First-principles data

fluorinated m-ZrO2(-111) (18.0 F/nm²) with adsorbed SF6, undissociated, 0.75 molecules/nm² by r²SCAN+rVV10 (remark: the surface is metastable, as it has a lower form) -> shortest F_ads–Zr_surf bond distance 3.00 Å, largest change in S-F bond length on adsorption 0.027 Å